First-principles data

DFT (PBE) gives S incorporated on the N sublattice (SN) (site 1 of 2) in Zr$_{4}$CN$_{3}$ in R-3m, No. 166 (S doping level: 8.33%) a cell parameter a of 3.304 Å, a cell length c of 32.44 Å, a ⟨d⟩ from the doped site to its 6 NNs of 2.509 Å and a relative change in mean atomic volume of 2.909 %.